First-principles data

| formula | space group | case | method | remark | result |
|---|---|---|---|---|---|
| (001) titanium dioxide surface | P42/mnm | rutile-type structure, 17.7 Å slab, with a stepped cut in a cell of 4.60 × 9.19 Å, for the Ti atom 1.47 Å below the outermost atom | r²SCAN | may depend on the slab's thickness | Bader charge 2.29 e; shortest Ti-O distance 1.816 Å |
| amorphous ZrO2 capacitor with TiN(001) electrodes and 5.2 excess O atoms per nm² | - | N atom (bonded to 5 Ti at 2.06 to 2.15 Å; 3.1 Å from the defect's centre; in the electrode's outer plane) at N on O's site (2.0 Å into the amorphous ZrO2 from the electrode's outer plane) in a stack | r2SCAN ΔSCF | atoms' shifts narrowly missed their lab check; one small model of the interface | core-level N 1s binding energy (from the Fermi level, calibrated to one measured line) 396.35 eV; core-level N 1s binding-energy shift (relative to the mean line inside the electrode without the defect) -0.93 eV |